Crystal & Space group & Theory & Result \\
\hline
orthorhombic Sc$_{3}$Ir$_{7}$B$_{2}$ & Cmmm & DFT (r2SCAN) & ⟨V$_{Bader}$⟩(Sc) 9.7 Å3; ⟨V$_{Bader}$⟩(Ir) 19.0 Å3; ⟨V$_{Bader}$⟩(B) 5.4 Å3 \\
tetragonal FrClF$_{3}$ & I4/mmm & DFT (r2SCAN) & ⟨V$_{Bader}$⟩(Fr) 41.9 Å3; ⟨V$_{Bader}$⟩(Cl) 18.2 Å3; ⟨V$_{Bader}$⟩(F) 15.7 Å3 \\
trigonal Ni$_{2}$PtBi$_{6}$ & P$\bar{3}$1m & r2SCAN+rVV10 & ⟨V$_{Bader}$⟩(Ni) 14.6 Å3; ⟨V$_{Bader}$⟩(Pt) 25.0 Å3; ⟨V$_{Bader}$⟩(Bi) 27.9 Å3 \\
orthorhombic ScWO$_{4}$ & Cmmm & r2SCAN+U & ⟨V$_{Bader}$⟩(Sc) 8.3 Å3; ⟨V$_{Bader}$⟩(W) 10.0 Å3; ⟨V$_{Bader}$⟩(O) 13.0 Å3 \\
tetragonal Ba$_{2}$Au$_{2}$In & P4/mbm & DFT (r2SCAN) & ⟨V$_{Bader}$⟩(Ba) 27.4 Å3; ⟨V$_{Bader}$⟩(Au) 32.7 Å3; ⟨V$_{Bader}$⟩(In) 37.4 Å3 \\
tetragonal Pd$_{6}$GaSb & P4/mmm & DFT (r2SCAN) & ⟨V$_{Bader}$⟩(Pd) 15.7 Å3; ⟨V$_{Bader}$⟩(Ga) 12.3 Å3; ⟨V$_{Bader}$⟩(Sb) 16.7 Å3 \\
monoclinic Zr$_{5}$TiCo$_{6}$ & C2/m & DFT (r2SCAN) & ⟨V$_{Bader}$⟩(Zr) 14.4 Å3; ⟨V$_{Bader}$⟩(Ti) 9.9 Å3; ⟨V$_{Bader}$⟩(Co) 17.9 Å3 \\
tetragonal V$_{5}$Cr$_{4}$Au & P4/mmm & DFT (r2SCAN) & ⟨V$_{Bader}$⟩(V) 11.5 Å3; ⟨V$_{Bader}$⟩(Cr) 14.0 Å3; ⟨V$_{Bader}$⟩(Au) 20.7 Å3 \\
Ta2Nb3Au & P4/mmm & DFT (r2SCAN) & ⟨V$_{Bader}$⟩(Ta) 18.2 Å3; ⟨V$_{Bader}$⟩(Nb) 16.4 Å3; ⟨V$_{Bader}$⟩(Au) 21.9 Å3 \\
Fr2Hg3Cl8 & Cm & r2SCAN+rVV10 & ⟨V$_{Bader}$⟩(Fr) 42.7 Å3; ⟨V$_{Bader}$⟩(Hg) 24.0 Å3; ⟨V$_{Bader}$⟩(Cl) 31.4 Å3 \\
Cs2U3RuO12 & R-3m & DFT (r2SCAN) & ⟨V$_{Bader}$⟩(Cs) 40.1 Å3; ⟨V$_{Bader}$⟩(U) 14.3 Å3; ⟨V$_{Bader}$⟩(Ru) 10.6 Å3; ⟨V$_{Bader}$⟩(O) 15.8 Å3 \\
Ni(AsF6)2 & P-1 & r2SCAN+U+rVV10 & ⟨V$_{Bader}$⟩(Ni) 8.8 Å3; ⟨V$_{Bader}$⟩(As) 5.1 Å3; ⟨V$_{Bader}$⟩(F) 12.9 Å3 \\
orthorhombic Ba$_{2}$Co$_{3}$N$_{2}$ & Cmce & DFT (r2SCAN) & ⟨V$_{Bader}$⟩(Ba) 27.8 Å3; ⟨V$_{Bader}$⟩(Co) 18.8 Å3; ⟨V$_{Bader}$⟩(N) 12.6 Å3 \\
trigonal CdInNpBr$_{6}$ & P$\bar{3}$1c & r2SCAN+U & ⟨V$_{Bader}$⟩(Cd) 17.2 Å3; ⟨V$_{Bader}$⟩(In) 33.3 Å3; ⟨V$_{Bader}$⟩(Np) 22.6 Å3; ⟨V$_{Bader}$⟩(Br) 41.5 Å3 \\
tetragonal MgTa$_{2}$Pd$_{9}$ & I4/mmm & DFT (r2SCAN) & ⟨V$_{Bader}$⟩(Mg) 5.5 Å3; ⟨V$_{Bader}$⟩(Ta) 12.9 Å3; ⟨V$_{Bader}$⟩(Pd) 16.9 Å3 \\
monoclinic La$_{2}$OS$_{2}$ & P2$_{1}$/c & DFT (r2SCAN) & ⟨V$_{Bader}$⟩(La) 20.3 Å3; ⟨V$_{Bader}$⟩(O) 13.7 Å3; ⟨V$_{Bader}$⟩(S) 29.8 Å3 \\